Computed values

* AsHf (R3m): HSE06 DOS within ~0.4 eV of E_F 0.195 states/eV per atom
* Ag4Cu4S7SeTi2 (Cm), intermediate defect pair: DD-RSH-CAM theoretical largest spacing between adjacent energy levels near the Fermi level 2.916 eV, theoretical electronic gap between occupied and empty levels 2.916 eV
* Cs2MgPb (Cmcm), neutral Va_Pb defect, 32-atom supercell, elemental reference states: PBEsol (remark: doubtful) formation energy 1.6 eV
* Cr3Hf2Ir (P6_3/mmc), neutral Va_Hf defect, 36-atom supercell, elemental reference states: PBEsol formation energy 4.4 eV
* Cd8SSe2Te5 (Pmm2), I_Te defect (site 1 of 3), site fraction 1/10: SCAN theoretical largest spacing between adjacent energy levels near the Fermi level 0.645 eV, theoretical electronic gap between occupied and empty levels 0.000 eV
* As2In3P (P3m1), neutral Va_As defect (site 1 of 4), 48 atoms per supercell: r2SCAN (remark: doubtful: the moment doesn't fit the electron count, so bands are partly filled on this k-mesh) net μ_spin per cell 0.556 μB, largest local magnetic moment (spin contribution) 0.039 μB
* La2PdRh2 (P4/mbm): r2SCAN-L DOS within ~0.2 eV of E_F 0.455 states/eV per atom
* GaIn6N7 (I-4m2): PET-MAD-S 1.6 (machine-learned potential) heat of formation -0.2 eV/atom
* Li4MgCdCo2N4 (Pm): PBEsol (remark: not the ground state; doubtful: it relaxed to a cell whose proportions differ from the given one's by over 8%) DOS within ~0.4 eV of E_F 0.438 states/eV per atom, electron spin polarization in an energy window around E_F -24.59 %, Γ-point frequency of the computational cell's topmost phonon branch 601.6 1/cm, largest local magnetic moment (spin contribution) 1.827 μB, mixing energy relative to Li2MgCoN2 and Li2CdCoN2 in the R3m structure 67.39 meV atom⁻¹
* La5Ru3Al2 (I213), Ir substituting for Ru, 1 in 12: LDA (remark: doubtful: it includes the strain energy of another functional's geometry) substitution energy E_sub -0.9 eV
* CsHS (I4/m): rMS-RPBEl theoretical min. direct gap 4.047 eV
* BiN9 (P-1), C_N defect (site 1 of 9), site fraction 1/36: r2SCAN+D3(BJ) a-axis length 6.460 angstrom, unit-cell edge length b 6.823 angstrom, unit cell dimension c 6.865 angstrom, d_avg (doped site to nearest atom) 1.247 angstrom, relative change in mean atomic volume 1.364 %
* ZrNb2C3 (Immm), (010) surface, 4.5 Å film: v2-sregTM electron work function 3.2 eV
* B6C (R-3m): PBEsol DOS within ~0.4 eV of E_F 0.160 states/eV per atom
* Nb6Mo5Pt (Immm), (001) surface, 6.8 Å film: HSE12 electron work function 4.8 eV
* Ba2Pd3Sb4Y (C222), Pb_Sb defect (site 2 of 3), site fraction 1/12: r2SCAN a-axis length 6.708 angstrom, unit-cell edge length b 6.714 angstrom, unit cell dimension c 11.89 angstrom, mean dopant-site bond length (CN = 4) 2.814 angstrom, relative change in mean atomic volume 0.416 %
* BiInMg14 (P-6m2), neutral In_i defect, 48-atom supercell, elemental reference states: HSE06 (remark: doubtful: it includes the strain energy of another functional's geometry) formation energy 1.8 eV
* CaGeMg (Pnma), (001) facet, 12.4 Å thick film: LDA electron work function 2.5 eV
* O2Si (C2/m), Pd_Si defect (site 1 of 2), site fraction 1/12: PBEsol (remark: doubtful: it relaxed to a cell whose proportions differ from the given one's by over 8%) net μ_spin per cell 2 μB, largest local magnetic moment (spin contribution) 0.799 μB
* Au12CuIn3 (Amm2), neutral Va_In defect (site 2 of 2), 32-atom supercell, elemental reference states: PBEsol formation energy 1.3 eV
* AuGaS2 (Cc), (010) facet, 16.8 Å thick film: r2SCAN CBM depth below vacuum 4.0 eV
* ThSi2-type Si2Y, vanadium dopant on an Y site, site fraction 1/10: PBEsol DOS within ~0.4 eV of E_F 0.462 states/eV per atom, electron spin polarization in an energy window around E_F 1.51 %, net μ_spin per cell 1.344 μB, largest local magnetic moment (spin contribution) 1.089 μB
* CNVZr (R-3m): MACE-MPA-0 (machine-learned potential) (remark: without LO-TO splitting) top zone-centre optical mode 589 1/cm
* AuMnSe4 (P2/m), Cd_Mn defect, with 25% cadmium: HSEsol net μ_spin per cell 10.87 μB, largest local magnetic moment (spin contribution) 3.821 μB